SnSe, sheet, +4.8% biaxial strain in its plane by DFT-LDA -> min. optical phonon freq. at Γ (imag. as negative) 49.20 cm⁻¹
C2 Si1 W1 (space group Pm) by PET-OMAD-S (machine-learned potential) -> min. optical phonon freq. at Γ (imag. as negative) 61.25 cm⁻¹
Al1 Cu1 (space group R$\bar{3}$m), +2.4% strain along [0001], no Poisson relaxation by DFT (PBEsol) -> min. optical phonon freq. at Γ (imag. as negative) 158.8 cm⁻¹
Al2 La1 O6 Ti1 (space group I$\bar{4}$2m) by MACE-MPA-0+D3(BJ) (machine-learned potential) -> min. optical phonon freq. at Γ (imag. as negative) -243.9 cm⁻¹
Al2 Ga1 In4 P7 (space group R3m) by MACE-MPA-0+D3(BJ) (machine-learned potential) -> min. optical phonon freq. at Γ (imag. as negative) 34.79 cm⁻¹
Ag1 As1 O3 (space group C2/c), sheared by +3.6% between the [100] and [010] axes by DFT (PBE) -> min. optical phonon freq. at Γ (imag. as negative) 33.60 cm⁻¹
Al1 As2 Cu1 Sn1 (space group Pmmm) by r2SCAN meta-GGA -> min. optical phonon freq. at Γ (imag. as negative) -40.92 cm⁻¹
InScS3 (space group P63/mmc) by DFT (PBE) -> min. optical phonon freq. at Γ (imag. as negative) 40.84 cm⁻¹
1T-PtSe$_2$ (space group P$\bar{3}$m1), +2.4% strain along [1$\bar{1}$00], no Poisson relaxation by PBE+D3(BJ) -> min. optical phonon freq. at Γ (imag. as negative) 151.4 cm⁻¹
CdCrSi (space group C2) by SevenNet-l3i5 (machine-learned potential) -> min. optical phonon freq. at Γ (imag. as negative) 43.50 cm⁻¹
WZ GaAs, -1.6% uniaxial deformation along [1$\bar{1}$00] by SevenNet-0 (machine-learned potential) -> min. optical phonon freq. at Γ (imag. as negative) 65.14 cm⁻¹
Cu3Au-type TaIr$_3$, +0.75% (001) biaxial strain by vdW-DF-C09 -> min. optical phonon freq. at Γ (imag. as negative) 123.3 cm⁻¹
rutile (TiO$_2$), (001)-plane biaxial strain: +1%, cell clamped out of plane by r2SCAN meta-GGA -> min. optical phonon freq. at Γ (imag. as negative) -56.20 cm⁻¹, average high-frequency dielectric constant 6.986, orientationally averaged refractive index in the long-wavelength limit 2.643 [measured: unstrained TiO2 (rutile, P42/mnm): electronic permittivity 7.3 (square of refractive index), refractive index 2.6 (single crystal, at 1000 nm)]
Be2LaN2Cl (space group P-6m2) by DFT (PBE) -> min. optical phonon freq. at Γ (imag. as negative) -48.66 cm⁻¹, average high-frequency dielectric constant 7.333, orientationally averaged refractive index in the long-wavelength limit 2.708
C4 Ru3 Ta1 (space group Cmmm) by PET-OMAD-S (machine-learned potential) -> min. optical phonon freq. at Γ (imag. as negative) -208.6 cm⁻¹
C1 N1 Ti2 (space group P$\bar{3}$m1) by PET-MAD-S 1.6 (machine-learned potential) -> min. optical phonon freq. at Γ (imag. as negative) 233.2 cm⁻¹
Al4 As3 P1 (space group Amm2) by GFN1-xTB (tight binding) -> min. optical phonon freq. at Γ (imag. as negative) 47.90 cm⁻¹
Nb1 O8 V2 W1 (space group Cmmm) by PET-OMat-S (machine-learned potential) (remark: doubtful: it relaxed to a cell whose proportions differ from the given one's by over 8%) -> min. optical phonon freq. at Γ (imag. as negative) 55.30 cm⁻¹
O1 Sn1 (space group Pmn2$_1$), +1.2% (010) biaxial strain by DFT-LDA -> min. optical phonon freq. at Γ (imag. as negative) 99.62 cm⁻¹
MoSi2-type Hf2Cu (space group I4/mmm), +1.6% biaxial strain in the (001) plane, other dimensions held by SevenNet-l3i5 (machine-learned potential) -> min. optical phonon freq. at Γ (imag. as negative) 93.13 cm⁻¹
C3 N1 Ti4 (space group Pm$\bar{3}$m), +3% strain along [001], no Poisson relaxation by GFN1-xTB (tight binding) -> min. optical phonon freq. at Γ (imag. as negative) 195.0 cm⁻¹
GeSi3 (space group P3m1) by DFT (PBEsol) -> min. optical phonon freq. at Γ (imag. as negative) 81.08 cm⁻¹
GeSi5 (space group I-4m2), at 2 GPa by PET-OMAD-S (machine-learned potential) -> min. optical phonon freq. at Γ (imag. as negative) 101.8 cm⁻¹
La1 Ni2 Pb1 Sn1 (space group I4mm) by PET-OMat-S (machine-learned potential) -> min. optical phonon freq. at Γ (imag. as negative) -55.98 cm⁻¹
Ga1 In1 N2 (space group P3m1) by WC -> min. optical phonon freq. at Γ (imag. as negative) 104.4 cm⁻¹
CdGa2S4 (space group Fd-3m) by DFT-LDA -> min. optical phonon freq. at Γ (imag. as negative) 70.74 cm⁻¹
C1 Ge1 Pb2 (space group P3m1) by MACE-MPA-0 (machine-learned potential) -> min. optical phonon freq. at Γ (imag. as negative) 27.66 cm⁻¹
Cs1 F4 Ga1 (space group I$\bar{4}$m2) by DFT (PBE) -> min. optical phonon freq. at Γ (imag. as negative) -28.52 cm⁻¹, average high-frequency dielectric constant 1.985, orientationally averaged refractive index in the long-wavelength limit 1.409, birefringence Δn (n$_e$ − n$_o$) -0.004
Ag1 Co2 Cu3 Sb2 (space group R3m) by MACE-MPA-0 (machine-learned potential) -> min. optical phonon freq. at Γ (imag. as negative) 51.82 cm⁻¹
Hg2 Th1 (space group P6$_3$/mmc), -2.4% (10$\bar{1}$0) biaxial strain by DFT (PBEsol) -> min. optical phonon freq. at Γ (imag. as negative) 56.54 cm⁻¹
Ag4In (space group Ccce) by MACE-MPA-0 (machine-learned potential) -> min. optical phonon freq. at Γ (imag. as negative) -38.01 cm⁻¹
As2 In4 P1 Sb1 (space group Pmm2) by GFN1-xTB (tight binding) -> min. optical phonon freq. at Γ (imag. as negative) -25.34 cm⁻¹